Simulation summary

Formula, Space group, Method, Result
Y3Ru2Zn9, Immm, r²SCAN, Y 4d electron count per atom (filled states) 2.6; centre of gravity of the occupied Y 4d states with respect to the Fermi energy -2.23 eV; Ru 4d electron count per atom (filled states) 7.9; centre of gravity of the occupied Ru 4d states with respect to the Fermi energy -1.85 eV; Zn 3d electron count per atom (filled states) 9.9; centre of gravity of the occupied Zn 3d states with respect to the Fermi energy -7.38 eV
K5LiBr6, C2/m, r²SCAN+rVV10, theoretical smallest direct gap 4.97 eV
Ca3Ir2Zn, R-3c, r²SCAN, mean net atomic charge of Ca from Bader analysis 1.34 e; mean net atomic charge of Ir from Bader analysis -1.74 e; mean net atomic charge of Zn from Bader analysis -0.54 e
Sc2Mg3Al3, P-6m2, r²SCAN, ε_1 at 633 nm -6.7; ε_2 at 633 nm 25
Fe7Co4Ga, P-1, r²SCAN, iron 3d density of states at the Fermi energy per eV per iron atom 0.37; cobalt 3d density of states at the Fermi energy per eV per cobalt atom 0.34; gallium 4s density of states at the Fermi energy per eV per gallium atom 0.053; gallium 4p density of states at the Fermi energy per eV per gallium atom 0.24
BaCa2PbCl8, P2/m, r²SCAN shifted to the HSE06 gap + SOC, n_c(589 nm) 1.79; index of refraction along a at a wavelength of 589 nm 1.81; n_b(589 nm) 1.82
Sc2Zr3Fe2, C2/m, r²SCAN, net spin moment 0.00 μB/atom
BaSr2WO6, P21/c, r²SCAN shifted to the HSE06 gap, direct optical absorption onset E_onset at 1 μm⁻¹ 4.79 eV; theoretical energy difference ΔE (absorption onset minus band gap) 0.43 eV; direct optical absorption onset E_onset at 10 μm⁻¹ 5.11 eV; α at 589 nm (direct transitions only) 0.00 per μm; photovoltaic efficiency limit of a 0.5 μm film from direct optical transitions 0.0 %
MnPtGeO6, P-31c, r²SCAN+U, hull distance 117 meV atom⁻¹; theoretical density 7.97 g/cc; E_form (SOC) -1.385 eV per atom
cobalt phosphoselenide, Pca2_1, r²SCAN, average electron effective mass 1.60 m₀
Y7Ni2Se2, Imm2, r²SCAN, average QTAIM atomic volume of Y 20.0 Å³; average QTAIM atomic volume of Ni 33.0 Å³; average QTAIM atomic volume of Se 32.2 Å³
Ag3Mg4F12, Im-3, r²SCAN, intensity reflection coefficient at 450 nm 9 %; intensity reflection coefficient at 550 nm 6 %; intensity reflection coefficient at 633 nm 5 %; intensity reflection coefficient at 650 nm 5 %
SrGe3Se4, Pm, r²SCAN+rVV10, theoretical band-gap energy 0.67 eV
Y2MgZn2, Cmmm, r²SCAN, second-order elastic constant C44 23.4 GPa; second-order elastic constant C55 48.6 GPa; second-order elastic constant C66 48.4 GPa
C11H14N4O5, P-1, r²SCAN+rVV10, hull distance 147 meV atom⁻¹; cohesive energy of the solid 4.86 eV per atom; theoretical density 1.63 g/cc
MnFePt4Ga2, P4/mmm, r²SCAN, logarithmic derivative of the magnetic moment with respect to volume 0.39; hydrostatic bulk modulus 200 GPa
Sc2Au2In, P4/mbm, r²SCAN, density of electronic states at ε_F 0.46 per eV per atom
Pd6Zn5Sb, Cmmm, r²SCAN, density of electronic states at ε_F 0.36 per eV per atom
RbKAgH3, P2_1/m, r²SCAN + SOC, spin splitting of the valence band 0.00 meV; VB spin-splitting coefficient α 0.00 eV Å; SOC-induced conduction-band spin splitting 0.00 meV; conduction-band spin-splitting constant α 0.00 eV Å
NaLi2RuF6, R3, r²SCAN shifted to the HSE06 gap, ordinary refractive index at 589 nm 1.53; n_c(589 nm) 1.51
TlBi2NpO8, C2/m, r²SCAN shifted to the HSE06 gap + SOC, static refractive index n(0) 2.61; high-frequency dielectric constant 6.79; index of refraction at 589 nm 2.66; Δn (long-wavelength limit) 0.463; Δn(589 nm) 0.285; direct optical absorption onset E_onset at 1 μm⁻¹ 1.52 eV
GdY2Pd3In3, Amm2, r²SCAN, Pd 4d electron count per atom (filled states) 9.3; centre of gravity of the occupied Pd 4d states with respect to the Fermi energy -3.33 eV; In 5s electron count per atom (filled states) 1.1; centre of gravity of the occupied In 5s states with respect to the Fermi energy -5.81 eV; In 5p electron count per atom (filled states) 2.2; centre of gravity of the occupied In 5p states with respect to the Fermi energy -2.34 eV
PdInGe, F-43m, r²SCAN, second-order elastic constant C11 126 GPa; second-order elastic constant C12 86.3 GPa; second-order elastic constant C44 23.4 GPa
ZrTi2TaN4, P2/m, r²SCAN, DOS at the Fermi level (SOC included) 0.41 per eV per atom; cohesion energy calculated with SO coupling 6.88 eV per atom